Within ωB97M-V/SMD//B3LYP-D4, the GeH2(OH)-GeH3 + HF reaction in water (Ge-Ge cleavage, Ge cluster model) (microsolvated by 3 extra waters, 1 mol/L etchant, associative route) (remark: this method missed its lab check; in ωB97M-V/SMD it lies below a neighboring minimum, so is no barrier from that side) is found to have a ΔG(TS3, 2 H transfers) vs. separated reactants at 25 °C of 134.8 kJ/mol.

Within PBE0-D3(BJ)/SMD//B3LYP-D4, the aqueous cleavage of the Zn-O bond of Zn(OH)(H2O)2-OGa(OH)2(H2O) (a cluster model of an oxide of In, Ga, Zn or Sn, such as IGZO or ITO) by oxalic acid (3 further explicit waters, etchant at 1 mol/L, a path on which the metal first binds the new group) (remark: this method missed its lab check; in ωB97M-V/SMD it lies below a neighboring minimum, so is no barrier from that side; a structure keeps a stray imaginary mode; includes the metal's uptake of water; the metal may hold too few waters; forms with a further bridge, which can be much lower, were left out) is found to have a Gibbs free energy change at 25 °C from the isolated reactants to the third transition state (transfer of hydrogen) of -65.1 kJ/mol.

Within r²SCAN-D4/SMD//B3LYP-D4, Si–Ge bond cleavage in SiH2(GeH3)-GeH3 (SiGe cluster model) by HF2⁻ and NH4⁺ in aqueous solution (with 3 extra water molecules treated explicitly, 1 mol L⁻¹ preassembled etchant, via an associative pathway) (remark: this method missed its lab check; no saddle was found, so a constrained structure stands in for it) is found to have a TS3 free energy relative to the reactants at infinite separation (Si-F bond-forming step with H transfer, T = 25 °C) of 86.7 kJ/mol.

the Si–O bond-breaking reaction of the SiO2 model cluster Si(OH)2F-OSi(OH)3 with HF and H3PO4 in water (with 3 extra water molecules treated explicitly, 1 mol L⁻¹ preassembled etchant, via an associative pathway) was studied in r²SCAN-D4/SMD//B3LYP-D4 (remark: this method missed its lab check; in ωB97M-V/SMD it lies below a neighboring minimum, so is no barrier from that side), where its Gibbs free energy change from the isolated reactants to transition state 3 (silicon–oxygen bond scission) at 25 °C equals 30.9 kJ/mol.